Task: estimate the PBEsol result for the neutral tantalum vacancy in BaTaO$_{3}$ (barium tantalum oxide) (Pm-3m, No. 221) (supercell size: 35 atoms) (remark: doubtful: the average over energy may be far from the value at the Fermi level itself, and can even change the other way).
Answer: average DOS within approximately ±0.4 eV of the Fermi level 0.172 states/eV per atom